Relaxed structures from a DFT study of tmeda adsorbed on Co/Si-terminated CoSi2(110)

They can include metastable forms and reference structures, such as a clean host or a free molecule. Learned potentials proposed many of the starting structures, and made any amorphous part.

A slab (C6Co30H16N2Si60), relaxed in rev-vdW-DF2 with the first 54 atoms held:
114
Lattice="11.3475 0 0 -3.7825 10.6985 0 0 0 25" pbc="T T F"
Co 0 0 6
Si 6.935 0.446 6
Si 9.456 1.337 6
Co 5.043 1.783 6
Si 0.63 2.229 6
Si 3.152 3.12 6
Co -1.261 3.566 6
Si 5.674 4.012 6
Si 8.195 4.904 6
Co 3.783 5.349 6
Si -0.63 5.795 6
Si 1.891 6.687 6
Co -2.522 7.132 6
Si 4.413 7.578 6
Si 6.935 8.47 6
Co 2.522 8.915 6
Si -1.891 9.361 6
Si 0.63 10.253 6
Si 1.261 0.446 7.891
Co 8.195 0.892 7.891
Si 3.783 1.337 7.891
Si 6.304 2.229 7.891
Co 1.891 2.675 7.891
Si 8.826 3.12 7.891
Si 0 4.012 7.891
Co 6.935 4.458 7.891
Si 2.522 4.904 7.891
Si 5.043 5.795 7.891
Co 0.63 6.241 7.891
Si 7.565 6.687 7.891
Si -1.261 7.578 7.891
Co 5.674 8.024 7.891
Si 1.261 8.47 7.891
Si 3.782 9.361 7.891
Co -0.63 9.807 7.891
Si 6.304 10.253 7.891
Co 0 0 9.783
Si 6.935 0.446 9.783
Si 9.456 1.337 9.783
Co 5.043 1.783 9.783
Si 0.63 2.229 9.783
Si 3.152 3.12 9.783
Co -1.261 3.566 9.783
Si 5.674 4.012 9.783
Si 8.195 4.904 9.783
Co 3.783 5.349 9.783
Si -0.63 5.795 9.783
Si 1.891 6.687 9.783
Co -2.522 7.132 9.783
Si 4.413 7.578 9.783
Si 6.935 8.47 9.783
Co 2.522 8.915 9.783
Si -1.891 9.361 9.783
Si 0.63 10.253 9.783
Co 8.223 0.891 11.622
Co 1.869 2.668 11.613
Co 0.623 6.221 11.619
Co -0.652 9.824 11.607
Si 3.779 1.347 11.692
Si 6.308 2.196 11.689
Si 8.883 3.11 11.746
Co 6.953 4.442 11.691
Si 2.522 4.893 11.69
Si 5.042 5.806 11.678
Si 7.568 6.703 11.669
Si -1.257 7.578 11.67
Co 5.68 8.049 11.668
Si 1.249 8.47 11.683
Si 3.762 9.375 11.694
Si 1.209 0.441 11.762
Si -0.042 3.996 11.767
Si 6.355 10.277 11.763
Si 8.297 4.953 13.426
Si 9.383 1.3 13.529
Si 0.733 2.27 13.54
Si 5.573 3.971 13.471
Co 3.765 5.348 13.545
Co -2.5 7.148 13.537
Si 4.36 7.568 13.508
Si 6.975 8.468 13.516
Si -1.843 9.372 13.507
Si 6.967 0.459 13.573
Co 5.04 1.75 13.555
Si 3.107 3.088 13.59
Si -0.571 5.835 13.56
Si 1.843 6.687 13.558
Co 2.494 8.932 13.551
Si 0.56 10.221 13.556
Co -0.006 0.039 13.788
Co -1.245 3.529 13.777
H 9.262 1.518 16.032
H 7.81 3.408 16.025
N 9.932 3.496 16.046
N 0.079 0.063 16.063
H 2.2 0.125 16.149
H 0.753 2.042 16.057
H 8.495 5.059 16.106
H -2.288 9.183 16.176
H 0.622 4.065 16.344
H 5.589 10.206 16.263
H -0.551 5.391 16.379
H 6.753 8.874 16.363
C 8.609 4.026 16.458
C -2.409 10.213 16.535
C 0.017 1.449 16.619
C 9.988 2.113 16.606
C 6.574 9.919 16.65
C -0.382 4.349 16.68
H 9.61 2.163 17.647
H 8.524 4.011 17.563
H -2.382 10.215 17.642
H 0.373 1.402 17.667
H -0.447 4.276 17.784
H 6.586 9.996 17.755

A slab (C6Co30H16N2Si60), relaxed in rev-vdW-DF2 with the first 54 atoms held:
114
Lattice="11.3475 0 0 -3.7825 10.6985 0 0 0 25" pbc="T T F"
Co 0 0 6
Si 6.935 0.446 6
Si 9.456 1.337 6
Co 5.043 1.783 6
Si 0.63 2.229 6
Si 3.152 3.12 6
Co -1.261 3.566 6
Si 5.674 4.012 6
Si 8.195 4.904 6
Co 3.783 5.349 6
Si -0.63 5.795 6
Si 1.891 6.687 6
Co -2.522 7.132 6
Si 4.413 7.578 6
Si 6.935 8.47 6
Co 2.522 8.915 6
Si -1.891 9.361 6
Si 0.63 10.253 6
Si 1.261 0.446 7.891
Co 8.195 0.892 7.891
Si 3.783 1.337 7.891
Si 6.304 2.229 7.891
Co 1.891 2.675 7.891
Si 8.826 3.12 7.891
Si 0 4.012 7.891
Co 6.935 4.458 7.891
Si 2.522 4.904 7.891
Si 5.043 5.795 7.891
Co 0.63 6.241 7.891
Si 7.565 6.687 7.891
Si -1.261 7.578 7.891
Co 5.674 8.024 7.891
Si 1.261 8.47 7.891
Si 3.782 9.361 7.891
Co -0.63 9.807 7.891
Si 6.304 10.253 7.891
Co 0 0 9.783
Si 6.935 0.446 9.783
Si 9.456 1.337 9.783
Co 5.043 1.783 9.783
Si 0.63 2.229 9.783
Si 3.152 3.12 9.783
Co -1.261 3.566 9.783
Si 5.674 4.012 9.783
Si 8.195 4.904 9.783
Co 3.783 5.349 9.783
Si -0.63 5.795 9.783
Si 1.891 6.687 9.783
Co -2.522 7.132 9.783
Si 4.413 7.578 9.783
Si 6.935 8.47 9.783
Co 2.522 8.915 9.783
Si -1.891 9.361 9.783
Si 0.63 10.253 9.783
Co 1.899 2.7 11.614
Co 6.92 4.455 11.626
Co 0.661 6.223 11.606
Co -0.641 9.812 11.62
Si 1.263 0.469 11.674
Co 8.192 0.897 11.661
Si 3.78 1.346 11.692
Si 6.285 2.222 11.693
Si 8.832 3.135 11.696
Si -0.011 4.008 11.702
Si 5.01 5.755 11.74
Si 7.577 6.672 11.689
Si -1.239 7.568 11.673
Si 1.249 8.468 11.675
Si 3.763 9.38 11.678
Si 6.307 10.251 11.684
Si 2.576 4.912 11.778
Co 5.677 8.009 11.757
Si 4.253 7.542 13.397
Co 0.015 0.033 13.523
Si 6.879 0.432 13.508
Si 9.493 1.352 13.506
Si 5.715 3.998 13.509
Si 8.178 4.885 13.547
Co -2.48 7.095 13.517
Co 2.472 8.912 13.549
Si -1.877 9.361 13.537
Si 0.568 10.256 13.547
Co 5.016 1.798 13.567
Si 0.676 2.266 13.569
Si 3.066 3.066 13.569
Co -1.259 3.581 13.574
Si -0.557 5.804 13.559
Si 1.796 6.676 13.555
Si 7.025 8.499 13.623
Co 3.791 5.326 13.773
H 6.222 6.18 15.349
N 6.503 8.179 15.934
H 4.729 9.359 15.916
N 3.862 5.425 16.034
H 3.884 7.511 15.974
H 8.476 7.439 16.143
H 1.984 4.456 16.191
H 1.905 6.237 16.217
C 5.953 6.813 16.214
H 6.233 10.236 16.218
H 5.634 4.26 16.284
H -3.027 9.212 16.265
H 4.111 3.355 16.369
C 5.693 9.304 16.437
C 4.449 6.719 16.486
C 7.85 8.256 16.534
C 4.6 4.298 16.648
C 2.476 5.365 16.561
H 6.495 6.406 17.085
H 5.535 9.223 17.529
H 4.259 6.829 17.574
H 7.776 8.172 17.634
H 2.493 5.356 17.669
H 4.598 4.399 17.751
